TaHf5C6 in C2/m, monoclinic by r²SCAN -> ρ 12.98 g cm⁻³, energy relative to the most stable decomposition products -6 meV/atom, crystal binding energy relative to isolated atoms 8.17 eV per atom, total DOS at the Fermi energy 0.15 per eV per atom
IrBa2O5 in Pnma, orthorhombic by r2SCAN+rVV10 -> volume per atom 14.8 Å³ per atom